Q: What does r2SCAN meta-GGA give for EuPd3B (space group Pm-3m, No. 221)?
A: The ratio of absorption cross-section to particle volume for a small sphere suspended in water at wavelengths of 400 to 700 nm is 21 μm²/μm³ and the ratio of absorption cross-section to particle volume for a small sphere suspended in water at wavelengths of 700 to 1350 nm is 9.6 μm²/μm³.